Within r2SCAN+rVV10, H2 adsorbed on a full inhibitor layer of bis(dimethylamino)dimethylsilane (bound by SiMe2(NMe2)2 + H* → SiC4H12N* + C2H7N; 2.1 per nm²) on amorphous SiO2 with 4.1 OH per nm² (1.45 nm² cell) (remark: one patch of a glass that a learned potential made; the slab has a lower form) is found to have a nearest-neighbor distance from the molecule's H to surface O of 2.65 Å and a net Bader charge of the adsorbed molecule of 0.00 e.